{"compound": "clean C54-TiSi2(001) slab", "system": "C atom (bonded to 3 H and N; one of 8 alike) of intact adsorbed Hf(NMe2)4, θ = 0.64 nm⁻²", "method": "r²SCAN+rVV10", "remark": "the thin slab distorts; the surface is metastable, as it has a lower form", "shortest C-H bond distance [Å]": 1.09, "d_max(C–H) [Å]": 1.10, "r(C-N) [Å]": 1.47, "perpendicular height above the outermost heavy atom of the adsorbate-free substrate [Å]": 2.8}
{"compound": "0.5 ML O(3-fold hollow)/Mo(110)-(2×1)", "system": "C atom (in C3H9Si; bonded to 3 H and Si; one of 3 alike) of reacted SiMe3(OEt) (split into C3H9Si (on O) and C2H5O (on Mo)), θ = 0.89 nm⁻²", "method": "r²SCAN+rVV10", "remark": "other products may be lower", "shortest C-H bond distance [Å]": 1.09, "d_max(C–H) [Å]": 1.10, "r(C-Si) [Å]": 1.86, "perpendicular height above the outermost heavy atom of the adsorbate-free substrate [Å]": 2.3}
{"compound": "bare monoclinic HfO2(-111)", "system": "C atom (bonded to 3 H and N; C-N 1.46 Å) of intact adsorbed Hf(NMe2)4, coverage 0.76 per nm²", "method": "r²SCAN+rVV10", "shortest C-H bond distance [Å]": 1.10, "d_max(C–H) [Å]": 1.11, "perpendicular height above the outermost heavy atom of the adsorbate-free substrate [Å]": 1.2}
{"compound": "clean amorphous InGaZnO4", "system": "C atom (in C2H5; bonded to 3 H and C) of reacted AlEt3 (split into C4H10Al (on O) and C2H5 (on Ga)), θ = 0.86 nm⁻²", "method": "r²SCAN+rVV10", "remark": "one small patch, and a learned potential made the glass; other products may be lower", "shortest C-H bond distance [Å]": 1.09, "d_max(C–H) [Å]": 1.10, "carbon–carbon bond length [Å]": 1.53, "perpendicular height above the outermost heavy atom of the adsorbate-free substrate [Å]": 1.2}
{"compound": "bare Ru(0001)", "system": "C atom (bonded to 3 H and C; one of 3 alike) of intact adsorbed tBuNH2, coverage 0.99 per nm²", "method": "r²SCAN+rVV10", "shortest C-H bond distance [Å]": 1.09, "d_max(C–H) [Å]": 1.10, "carbon–carbon bond length [Å]": 1.52, "perpendicular height above the outermost heavy atom of the adsorbate-free substrate [Å]": 3.2}
{"compound": "α-cristobalite SiO2(101) surface with 4.9 single silanol groups per nm²", "system": "C atom (in C9H24HfN3; bonded to 3 H and N; one of 3 alike) of the adsorbed product of the step O-H* + Hf(NEtMe)4 → O-Hf(NEtMe)3* + HNEtMe, θ = 0.61 nm⁻²", "method": "r²SCAN+rVV10", "remark": "the product may have lower forms", "shortest C-H bond distance [Å]": 1.09, "d_max(C–H) [Å]": 1.10, "r(C-N) [Å]": 1.46, "perpendicular height above the outermost heavy atom of the adsorbate-free substrate [Å]": 1.1}
{"compound": "clean amorphous Al2O3", "system": "C atom (in CH3; bonded to 3 H, and to Al of the surface) of reacted AlMe3 (split into C2H6Al (on Al and O) and CH3 (on Al)), θ = 0.90 nm⁻²", "method": "r²SCAN+rVV10", "remark": "one small patch, and a learned potential made the glass; other products may be lower", "shortest C-H bond distance [Å]": 1.09, "d_max(C–H) [Å]": 1.10, "adsorbate–surface C–Al bond length [Å]": 1.99, "perpendicular height above the outermost heavy atom of the adsorbate-free substrate [Å]": 0.5}
{"compound": "bare (110)-oriented tungsten surface", "system": "C atom (in C4H10Ga; bonded to 3 H and C; C-C 1.52 Å) of reacted GaEt3 (split into C4H10Ga (on W) and C2H5 (on W)), θ = 0.88 nm⁻²", "method": "r²SCAN+rVV10", "remark": "other products may be lower", "shortest C-H bond distance [Å]": 1.09, "d_max(C–H) [Å]": 1.10, "perpendicular height above the outermost heavy atom of the adsorbate-free substrate [Å]": 3.5}
{"compound": "clean (-111) face of ZrO2 in the monoclinic phase", "system": "C atom (in C2H6N; bonded to 3 H and N; C-N 1.43 Å) of reacted Zr(NMe2)4 (split into C6H18N3Zr (on O and Zr) and C2H6N (on Zr)), θ = 0.75 nm⁻²", "method": "r²SCAN+rVV10", "remark": "other products may be lower", "shortest C-H bond distance [Å]": 1.09, "d_max(C–H) [Å]": 1.12, "perpendicular height above the outermost heavy atom of the adsorbate-free substrate [Å]": 1.6}
{"compound": "bare TiN(100)", "system": "C atom (bonded to 3 H and N; one of 8 alike) of intact adsorbed Zr(NMe2)4, coverage 0.86 per nm²", "method": "r²SCAN+rVV10", "shortest C-H bond distance [Å]": 1.09, "d_max(C–H) [Å]": 1.10, "r(C-N) [Å]": 1.46, "perpendicular height above the outermost heavy atom of the adsorbate-free substrate [Å]": 3.0}
{"compound": "wurtzite (B4) ZnO with a bare (10-10) surface", "system": "C atom (in C2H6N; bonded to 3 H and N; C-N 1.42 Å) of the adsorbed product of the step Hf(NMe2)4 → Hf(NMe2)3* + NMe2*, θ = 0.75 nm⁻²", "method": "r²SCAN+rVV10", "remark": "the product may have lower forms", "shortest C-H bond distance [Å]": 1.09, "d_max(C–H) [Å]": 1.16, "perpendicular height above the outermost heavy atom of the adsorbate-free substrate [Å]": 2.2}
{"compound": "gaseous bis(1-dimethylamino-2-methyl-2-propoxo)germanium (Ge(dmamp)2)", "system": "C atom (bonded to 3 H and N; the lower in binding energy of 2 such; one of 2 alike), isolated-molecule calculation", "method": "r²SCAN+rVV10", "shortest C-H bond distance [Å]": 1.09, "d_max(C–H) [Å]": 1.10, "r(C-N) [Å]": 1.46}
{"compound": "bare RuAl(110)", "system": "C atom (bonded to 2 H and 2 C) of intact adsorbed EtCOOH, coverage 1.00 per nm²", "method": "r²SCAN+rVV10", "shortest C-H bond distance [Å]": 1.09, "d_max(C–H) [Å]": 1.10, "length of the shortest carbon–carbon bond [Å]": 1.51, "d_max(C–C) [Å]": 1.52, "perpendicular height above the outermost heavy atom of the adsorbate-free substrate [Å]": 3.3}
{"compound": "uncovered, distorted (100) face of TaN in its cubic phase", "system": "C atom (in C3H5O2; bonded to 2 H and 2 C) of reacted EtCOOH (split into C3H5O2 (on Ta) and H (on Ta)), θ = 0.65 nm⁻²", "method": "r²SCAN+rVV10", "remark": "the thin slab distorts; the surface is metastable, as it has a lower form; other products may be lower", "shortest C-H bond distance [Å]": 1.09, "d_max(C–H) [Å]": 1.10, "length of the shortest carbon–carbon bond [Å]": 1.50, "d_max(C–C) [Å]": 1.52, "perpendicular height above the outermost heavy atom of the adsorbate-free substrate [Å]": 3.6}
{"compound": "Si0.5Ge0.5(100)(2×1) surface with one hydrogen atom bonded to each end of every dimer", "system": "C atom (in C4H9O; bonded to 2 H and 2 C; one of 2 alike) of reacted butanal (turned into C4H9O (with H from the slab, on Si)), θ = 0.82 nm⁻²", "method": "r²SCAN+rVV10", "remark": "one random arrangement of the alloy; other products may be lower", "shortest C-H bond distance [Å]": 1.09, "d_max(C–H) [Å]": 1.10, "carbon–carbon bond length [Å]": 1.52, "perpendicular height above the outermost heavy atom of the adsorbate-free substrate [Å]": 2.5}
{"compound": "Cl/Si(100)-(2×1) (1 ML, one Cl per dimer atom)", "system": "C atom (in C2H5; bonded to 2 H and C, and to Si of the surface) of reacted GaEt3 (split into C4H10ClGa (with Cl from the slab, with no bond to the surface) and C2H5 (on Si)), θ = 0.85 nm⁻²", "method": "r²SCAN+rVV10", "remark": "other products may be lower", "shortest C-H bond distance [Å]": 1.09, "d_max(C–H) [Å]": 1.10, "carbon–carbon bond length [Å]": 1.52, "adsorbate–surface C–Si bond length [Å]": 1.88, "perpendicular height above the outermost heavy atom of the adsorbate-free substrate [Å]": 0.0}